{"formula": "TiW2Mo4Al", "sg": "No. 160", "case": "ordered R3m structure with 75% unlike-atom pairs", "xc": "optB88-vdW", "density of states within about 0.4 eV of the Fermi level [states/eV per atom]": 0.849}
{"formula": "CoNiAlSi2", "sg": "No. 6", "xc": "DFT (LDA)", "density of states within about 0.4 eV of the Fermi level [states/eV per atom]": 0.235}
{"formula": "Ge5C7", "sg": "No. 8", "case": "-1.2% biaxial strain parallel to (001)", "xc": "DFT (r2SCAN)", "density of states within about 0.4 eV of the Fermi level [states/eV per atom]": 0.171, "mean in-plane stress, positive in tension [GPa]": -4.349}
{"formula": "Fe5Pt4", "sg": "No. 139", "case": "moments aligned ferromagnetically", "xc": "PBEsol+SOC", "density of states within about 0.4 eV of the Fermi level [states/eV per atom]": 1.077, "largest spin moment on one atom [μB]": 2.718, "largest orbital moment on one atom, in size [μB]": 0.077}
{"formula": "La2Al4Si4ON", "sg": "No. 123", "case": "at the lattice parameters of La2Rh4Si4ON", "xc": "DFT-PBEsol", "density of states within about 0.4 eV of the Fermi level [states/eV per atom]": 0.542}
{"formula": "Mn6Fe3Co2Ni", "sg": "No. 9", "xc": "DFT-PBEsol", "density of states within about 0.4 eV of the Fermi level [states/eV per atom]": 1.322, "energy relative to the Cm order with 67% unlike pairs [meV/atom]": 0.421}
{"formula": "MnPd4CuGa2", "sg": "No. 123", "case": "at a pressure of 3 GPa", "xc": "DFT-PBEsol", "density of states within about 0.4 eV of the Fermi level [states/eV per atom]": 0.402, "largest spin moment on one atom [μB]": 3.680}
{"formula": "NaLiAgF6", "sg": "No. 163", "xc": "SCAN", "remark": "doubtful: the average over energy may be far from the value at the Fermi level itself, and can even change the other way", "density of states within about 0.4 eV of the Fermi level [states/eV per atom]": 0.612}
{"formula": "TaW3S4Se4", "sg": "Imm2", "case": "-2.4% biaxial strain in the (010) plane", "xc": "r2SCAN+D3(BJ)+SOC", "density of states within about 0.4 eV of the Fermi level [states/eV per atom]": 0.284}
{"formula": "Ag4IrNiAl6", "sg": "No. 99", "xc": "DFT (LDA)", "density of states within about 0.4 eV of the Fermi level [states/eV per atom]": 0.328}
{"formula": "ordered Ta3W0.5Mo0.5", "sg": "No. 47", "xc": "TASK", "density of states within about 0.4 eV of the Fermi level [states/eV per atom]": 0.995}
{"formula": "YMnFeSi2", "sg": "No. 22", "case": "at a pressure of 3 GPa", "xc": "DFT (LDA)", "density of states within about 0.4 eV of the Fermi level [states/eV per atom]": 0.855, "spin polarisation near the Fermi level [%]": -29.90, "largest spin moment on one atom [μB]": 1.630}
{"formula": "SnAu2H8", "sg": "No. 2", "case": "under uniaxial strain of +1.6% in the [100] direction", "xc": "HSE06+D3(BJ)", "remark": "doubtful: the average over energy may be far from the value at the Fermi level itself, and can even change the other way", "density of states within about 0.4 eV of the Fermi level [states/eV per atom]": 0.016}
{"formula": "C14 Laves phase TaCo2", "xc": "WC", "density of states within about 0.4 eV of the Fermi level [states/eV per atom]": 1.430}
{"formula": "BaTiRuO6", "sg": "No. 149", "xc": "DFT (r2SCAN)", "density of states within about 0.4 eV of the Fermi level [states/eV per atom]": 0.292, "spin polarisation near the Fermi level [%]": 99.09, "largest spin moment on one atom [μB]": 1.453}
{"formula": "Y2Co6Al3B", "sg": "No. 187", "xc": "DFT-PBEsol", "density of states within about 0.4 eV of the Fermi level [states/eV per atom]": 0.979}
{"formula": "NbInF3", "sg": "Pm-3m", "case": "on the lattice of VInF3", "xc": "TASK", "remark": "doubtful: a missing or small moment may come from starting with too little spin, or none", "density of states within about 0.4 eV of the Fermi level [states/eV per atom]": 1.006}
{"formula": "PdPt3Si4", "sg": "No. 6", "xc": "DFT (LDA)", "density of states within about 0.4 eV of the Fermi level [states/eV per atom]": 0.258}
{"formula": "LuVO3 perovskite", "xc": "OFR2", "density of states within about 0.4 eV of the Fermi level [states/eV per atom]": 0.383, "spin polarisation near the Fermi level [%]": 99.95, "largest spin moment on one atom [μB]": 1.806, "experiment": "ordered moment 1.18 μB (distorted perovskite, for V, 4.2 K, neutron diffraction)"}
{"formula": "SrLaCu2Ge12", "sg": "No. 139", "case": "+0.5% biaxial strain parallel to (100)", "xc": "DFT (r2SCAN)", "density of states within about 0.4 eV of the Fermi level [states/eV per atom]": 0.385, "energy relative to the unstrained cell [meV/atom]": 0.159, "mean in-plane stress, positive in tension [GPa]": 0.373}
{"formula": "Ca7In3O2", "sg": "Cmmm", "xc": "DFT (r2SCAN)", "density of states within about 0.4 eV of the Fermi level [states/eV per atom]": 0.298}
{"formula": "Ti2Co3NiAl10", "sg": "Amm2", "xc": "AM05", "density of states within about 0.4 eV of the Fermi level [states/eV per atom]": 0.465}
{"formula": "Ir2Sb5O12", "sg": "No. 12", "case": "at the lattice parameters of Ir2Bi5O12", "xc": "MS1", "density of states within about 0.4 eV of the Fermi level [states/eV per atom]": 0.278}
{"formula": "BeCu2SnSe4", "sg": "Ama2", "xc": "DFT (r2SCAN)", "density of states within about 0.4 eV of the Fermi level [states/eV per atom]": 0.307, "energy relative to the I-4 order [meV/atom]": 79.05}